{"compound": "L13 Pt3Cu", "system": "neutral V_Pt (next to 4 Cu and 8 Pt), Pt-rich environment, 32 atoms per supercell", "method": "r2SCAN", "ΔEf [eV]": 1.5}
{"compound": "MgVRu2", "space_group": "P4/mmm", "system": "(110) surface plane, film thickness 8.4 Å", "method": "PBEsol", "electronic density of states near the Fermi level (within about 0.2 eV) [states/eV per atom]": 0.869}
{"compound": "Ti4TaN4", "space_group": "I4/m", "method": "r2SCAN+D3(BJ)-ATM+SOC", "electronic density of states near the Fermi level (within about 0.2 eV) [states/eV per atom]": 0.391}
{"compound": "InSn11O6F6Br6", "space_group": "P1", "method": "PBEsol", "calculated widest gap in the density of states around EF [eV]": 0.460, "calculated energy gap between occupied and unoccupied states [eV]": 0.195}